DFT results

Calculations on an O atom (bonded to 1 In and 3 Ga; to 1 In and 2 Ga without the defect; 3.15 Å from the defect) at an O vacancy (charge +2; the missing O was bonded to 1 In, 2 Ga and 1 Zn; nearest metals Ga at 2.1 Å, In at 2.2 Å, Ga at 2.3 Å, Zn at 2.4 Å and Ga at 3.6 Å) in amorphous InGaZnO4 (cooled at 270 K/ps) with DFT-r2SCAN (remark: not checked against measurements; a learned potential made the glass; without the cell's charged background, about 0.2 eV higher per unit of positive charge; with the core hole its sign may differ) yield an O 1s binding energy shift in the initial-state approximation, relative to the O mean in the pristine film of 0.22 eV and an initial-state chemical shift of the O 1s XPS binding energy from the same atom's defect-free value of 0.67 eV.